According to r²SCAN, a pair made of Cd incorporated on the Ga sublattice and an interstitial H atom in wurtzite gallium mononitride (charge 0, atom: Cd with 4 N at 2.16 to 2.36 Å, part of the defect) has a ground-state Bader charge of Cd of 1.02 e. According to r²SCAN, an added Cd atom in Ni3Si (space group Pm-3m) (having taken the site of one Ni, which it pushed off) has a Bader charge on Cd of 0.29 e, a local magnetic moment on Cd of 0.01 μB, a defect relaxation volume of 27.7 Å^3, a shortest cadmium-nickel distance of 2.55 Å and a shortest cadmium-silicon distance of 2.68 Å. According to r²SCAN, Cd migration by the interstitial mechanism in Ta2N (space group P-31m) has a q<sub>Bader</sub>(Cd) at the transition state of -0.53 e, a m_Cd at the TS of 0 μB, a V<sub>rel</sub> (saddle point) of 20.8 Å^3, a closest Cd-Ta contact in the saddle-point configuration of 2.35 Å and a closest Cd-N contact in the saddle-point configuration of 2.74 Å.